Si (silicon) [Fd-3m], Si-site Se impurity at the 90-degree Shockley partial dislocation, Burgers vector 1/6⟨112⟩, line along ⟨110⟩, glide plane (111), core structure: glide set, with the double-period reconstruction, one defect per 15.4 Å of line / HSE06 on r2SCAN geometries (remark: the same calculation in r2SCAN missed its lab check) / binding energy to the dislocation (positive if they attract, Fermi level 0.09 eV above the valence band) 0.34 eV / binding energy to the dislocation (positive if they attract, Fermi level 0.97 eV above the valence band) 1.19 eV